Formula & Symmetry & System & Method & Result \\
\hline
Ca$_{3}$MgPd$_{3}$ & Cmcm, no. 63 & spin-orbit: if heavy & r²SCAN & line resistivity at 8 nm linewidth and 300 K (square cross-section, r2SCAN with any spin-orbit coupling correction) 26.5 uOhm cm \\
Nb$_{5}$TcNi$_{2}$B$_{6}$ & Cm, no. 8 & - & r²SCAN & line resistivity at 8 nm linewidth and 300 K (square cross-section, r2SCAN with any spin-orbit coupling correction) 92.4 uOhm cm; electron Drude lifetime τ$_{D}$ at room temperature from r2SCAN, with spin–orbit correction if any 13.2 fs; r2SCAN Ziman electron-phonon resistivity at 77 K, SOC-corrected where applicable 6.66 uOhm cm; unscreened free-carrier plasma energy (r2SCAN meta-GGA, any SOC correction included) 2.29 eV; phonon-limited TCR at room temperature 0.425 % per K; ratio of worst-direction to best-direction resistivity in r2SCAN, after any SOC correction 1.42 \\
Zr$_{2}$BN & Cmcm, no. 63 & - & r²SCAN & line resistivity at 8 nm linewidth and 300 K (square cross-section, r2SCAN with any spin-orbit coupling correction) 41.4 uOhm cm; electron Drude lifetime τ$_{D}$ at room temperature from r2SCAN, with spin–orbit correction if any 10.7 fs; r2SCAN Ziman electron-phonon resistivity at 77 K, SOC-corrected where applicable 2.76 uOhm cm; unscreened free-carrier plasma energy (r2SCAN meta-GGA, any SOC correction included) 3.79 eV; (1/ρ)(dρ/dT) of the phonon-limited resistivity at room temperature in r2SCAN with any SOC correction 0.440 % per K; ratio of worst-direction to best-direction resistivity in r2SCAN, after any SOC correction 1.46 \\
Zr$_{5}$C$_{3}$N$_{2}$ & I4/mmm, no. 139 & spin-orbit: if heavy & r²SCAN & line resistivity at 8 nm linewidth and 300 K (square cross-section, r2SCAN with any spin-orbit coupling correction) 30.5 uOhm cm \\
Sc$_{2}$MgTiB$_{4}$N$_{2}$ & R3m, no. 160 & - & r²SCAN & line resistivity at 8 nm linewidth and 300 K (square cross-section, r2SCAN with any spin-orbit coupling correction) 43.3 uOhm cm; electron Drude lifetime τ$_{D}$ at room temperature from r2SCAN, with spin–orbit correction if any 24.5 fs; r2SCAN Ziman electron-phonon resistivity at 77 K, SOC-corrected where applicable 0.81 uOhm cm; unscreened free-carrier plasma energy (r2SCAN meta-GGA, any SOC correction included) 2.52 eV; phonon-limited TCR at room temperature 0.555 % per K; ratio of worst-direction to best-direction resistivity in r2SCAN, after any SOC correction 8.15 \\
YSc3V2B12 & P6/mmm & spin-orbit: if heavy & r²SCAN & line resistivity at 8 nm linewidth and 300 K (square cross-section, r2SCAN with any spin-orbit coupling correction) 31.4 uOhm cm \\
Y2GaSi2 & Immm & spin-orbit: if heavy & r²SCAN & line resistivity at 8 nm linewidth and 300 K (square cross-section, r2SCAN with any spin-orbit coupling correction) 28.7 uOhm cm \\
Zr$_{3}$BSe$_{2}$ & P6$_{3}$/mmc, no. 194 & spin-orbit: if heavy & r²SCAN & line resistivity at 8 nm linewidth and 300 K (square cross-section, r2SCAN with any spin-orbit coupling correction) 30.8 uOhm cm \\
YVB4 & P6/mmm & spin-orbit: if heavy & r²SCAN & line resistivity at 8 nm linewidth and 300 K (square cross-section, r2SCAN with any spin-orbit coupling correction) 22.7 uOhm cm \\
Ni$_{3}$Ga$_{2}$Ge & P6/mmm, no. 191 & spin-orbit: if heavy & r²SCAN & line resistivity at 8 nm linewidth and 300 K (square cross-section, r2SCAN with any spin-orbit coupling correction) 10.7 uOhm cm \\
Sc$_{2}$SiBSe & P$\bar{6}$m2, no. 187 & spin-orbit: if heavy & r²SCAN & line resistivity at 8 nm linewidth and 300 K (square cross-section, r2SCAN with any spin-orbit coupling correction) 21.8 uOhm cm \\
ScSe & P6$_{3}$/mmc, no. 194 & spin-orbit: if heavy & r²SCAN & line resistivity at 8 nm linewidth and 300 K (square cross-section, r2SCAN with any spin-orbit coupling correction) 77.3 uOhm cm \\